Ga3AlP3As (Pm), neutral Ga-on-P antisite (next to 2 Al and 2 Ga), 32-atom cell, from the pure elements by r2SCAN+SOC -> formation energy E_f 3.4 eV